Simulation summary

formula, space group, system, theory, remark, result
GaP, F-43m, "Ga vacancy at the Ga core of the Lomer edge dislocation, Burgers vector 1/2⟨110⟩, line along ⟨110⟩, glide plane (001), core structure: 5/7 ring, one defect per 15.4 Å of line", r2SCAN meta-GGA, "this method missed its lab check in Si; may be much too strong, as the cell's other dislocations add to the shear; includes the potential of a charged line, which depends on the cell; the crystal between the cell's cores is strongly sheared; a neighbour fills the vacancy at the core or in the bulk", "binding energy to the dislocation (positive if they attract, Fermi level 0.34 eV above the valence band) 3.04 eV; binding energy to the dislocation (positive if they attract, Fermi level 1.14 eV above the valence band) 1.34 eV"
AlN, P6₃mc, "Ge on Al's site at the threading edge (a-type) dislocation, Burgers vector 1/3⟨11-20⟩, line along [0001], glide plane (1-100), core structure: 4 ring, one defect per 10.0 Å of line", HSE06 on r2SCAN geometries, "the same calculation in r2SCAN missed its lab check in Si; the clean core has a lower form, which was corrected for; the core shifts or is rebuilt, so it depends on the defects' spacing", "binding energy to the dislocation (positive if they attract, Fermi level at mid-gap, charge -1 at the core and +1 in the bulk) 0.77 eV; binding energy to the dislocation (positive if they attract, charge +1) 0.29 eV; binding energy to the dislocation (positive if they attract, charge -1) 4.70 eV"
Si, Fd-3m, "interstitial Be at the perfect 60° dislocation, Burgers vector 1/2⟨110⟩, line along ⟨110⟩, glide plane (111), core structure: glide set, with a 5/7 ring and its core atoms paired along the line, one defect per 15.4 Å of line", dielectric-dependent r2SCAN hybrid on r2SCAN geometries, the same calculation in r2SCAN missed its lab check, "binding energy to the dislocation (positive if they attract, Fermi level at mid-gap, charge 0 at the core and +1 in the bulk) 1.37 eV"
SiC, F-43m, "W on Si's site at the C core of the 90° Shockley partial, Burgers vector 1/6⟨112⟩, line along ⟨110⟩, glide plane (111), core structure: glide set, with the double-period reconstruction, one defect per 12.3 Å of line", r2SCAN meta-GGA, this method missed its lab check in Si, "binding energy to the dislocation (positive if they attract, Fermi level at mid-gap, charge 0 at the core and +1 in the bulk) 1.79 eV; binding energy to the dislocation (positive if they attract, charge +2) 0.79 eV; binding energy to the dislocation (positive if they attract, charge +1) 1.34 eV; binding energy to the dislocation (positive if they attract, charge 0) 2.31 eV"